Calculated properties

Crystal & Symmetry & System & Functional & Result \\
\hline
SrNbIr & P4/nmm & (100) slab, 11.3 Å film & HSE06 & density of states within about 0.2 eV of the Fermi level 0.729 states/eV per atom \\
YGa3Al2 & P-3m1 & (10-10) slab, 7.8 Å film & HSE12 & density of states within about 0.2 eV of the Fermi level 0.269 states/eV per atom \\
Co2Ni & I4/mmm & - & optPBE-vdW & density of states within about 0.2 eV of the Fermi level 1.111 states/eV per atom; mean Fermi velocity 3.022 10⁵ m/s; spin polarisation near the Fermi level -73.38 %; largest spin moment on one atom 1.576 μB \\
Ba2LaO3 & Immm & (010) surface, 10.6 Å film & r2SCAN & density of states within about 0.2 eV of the Fermi level 0.385 states/eV per atom \\
AlNbCN & P3m1 & (11-20) slab, 8.1 Å film & PBEsol & density of states within about 0.2 eV of the Fermi level 0.253 states/eV per atom \\
Sr2IrAuIn4 & Amm2 & - & r2SCAN+SOC & density of states within about 0.2 eV of the Fermi level 0.474 states/eV per atom \\
La3IrNi2Zn3 & P-62m & (10-10) slab, 18.5 Å film & vdW-DF3-opt2 & density of states within about 0.2 eV of the Fermi level 0.680 states/eV per atom \\
TaNbSi & Fmmm & (110) surface, 6.6 Å film & HSE06 & density of states within about 0.2 eV of the Fermi level 0.561 states/eV per atom \\
Ti4TaN4 & I4/m & (100) surface, 13.3 Å film & HISS & density of states within about 0.2 eV of the Fermi level 0.289 states/eV per atom \\
Ti2PtNi2 & P4/mbm & - & PBEsol & density of states within about 0.2 eV of the Fermi level 0.609 states/eV per atom; shear modulus (Hill average) 89.55 GPa; Young's modulus (Hill average) 234.5 GPa; elastic constant C11 341.0 GPa; elastic constant C12 154.2 GPa; elastic constant C13 149.6 GPa \\
AgInSn & F-43m & (110) slab, 4.7 Å film & WC & density of states within about 0.2 eV of the Fermi level 0.507 states/eV per atom \\
FePd3Cu & Cmcm & (110) surface, 7.6 Å film & r2SCAN & density of states within about 0.2 eV of the Fermi level 0.525 states/eV per atom; largest spin moment on one atom 3.589 μB \\